First-principles data

otherwise hydrogen-covered 4H-SiC(0001), reaction PH3(g) → PH2* + H* (dissociative adsorption) at two neighbouring top atoms (bare Si and bare Si), surface cell area 0.98 nm² by r2SCAN+rVV10 (remark: its electronic state is in doubt) → ZPE(TS) − ZPE(separated reactants) 0.06 eV, ZPE contribution to the adsorption energy of the precursor state before reaction 0.10 eV, zero-point correction to ΔE$_{rxn}$, from the separated reactants to the product 0.09 eV
Si$_{0.5}$Ge$_{0.5}$(100)-(2×1) slab with every dimer atom bonded to a single Cl, etch step Cl(g) → Cl (on the site's own Si), with the surface's Ge-Si parted (the first reaction of Cl• near the Si-Si back bond of (*Ge)(*Si)SiCl2; once the site has reacted with 1 Cl2), surface unit cell of 1.22 nm² by r2SCAN+rVV10 (remark: includes the strain of a crowded layer; one random arrangement of the alloy; the etchant has already bound at the start; the saddle may be that of another motion; without the halogen atom's spin-orbit coupling) → ΔZPE of the transition state relative to the separated reactants 0.01 eV